Simulation summary

Na2FeSnS4 in Fmm2; PET-OMat-S (machine-learned potential); bulk modulus K 37 GPa
Hf2Ti2NbN5 in R-3m; GGA-PBEsol; bulk modulus K 289 GPa